Calculated properties

- unsupported (011) nanosheet comprising 8 cationic layers of m-Hf$_{0.5}$Zr$_{0.5}$O$_2$ (P21/c), alternating Hf and Zr planes, 5 H$_2$O adsorbed per 38 Å² cell on each surface: r2SCAN on r2SCAN+rVV10 geometries (remark: not checked against measurements) formation energy relative to monoclinic P21/c bulk and gas-phase H$_2$O at 0 K -233.4 meV per cation
- a free-standing (-111) film of 6 cation layers cut from monoclinic (P21/c) ZrO2, with 2 H2O taken up on each face per 44 Å² cell: PBEsol on r2SCAN+rVV10 geometries (remark: not checked against measurements) formation energy relative to monoclinic P21/c bulk and gas-phase H$_2$O at 0 K 38.5 meV per cation